{"compound": "GaAs (F-43m) with Hg on 1.56% of the Ga sites (3.4×10²⁰ cm⁻³)", "system": "periodic array of neutral dopants, at the undoped r2SCAN lattice, no spin-orbit coupling", "method": "LAK on r²SCAN geometries", "remark": "not checked against measurements", "rigid-band Fermi energy measured downward from the valence band edge of the dopant-free host at matched hole density [eV]": 0.141, "N(EF) of the undoped host with rigid bands at the same hole concentration [per eV per cm³]": 3.7e+21}